According to RPBE, rock salt vanadium(II) oxide (remark: without LO-TO splitting) has a maximum zone-center phonon frequency (no LO-TO splitting) of 190 cm^-1.
According to DFT-r2SCAN, SrHfRu2Si2 (P4mm) (remark: doubtful: it includes the strain energy of another functional's geometry) has a ΔH_f of -0.6 eV atom⁻¹.
According to DFT-PBE, Ta2ZnPb (Pmmm) (remark: without LO-TO splitting) has a maximum zone-center phonon frequency (no LO-TO splitting) of 177 cm^-1.
According to PET-OMat-S (machine-learned potential), TaAl (P-6m2) (remark: without LO-TO splitting) has a maximum zone-center phonon frequency (no LO-TO splitting) of 357 cm^-1.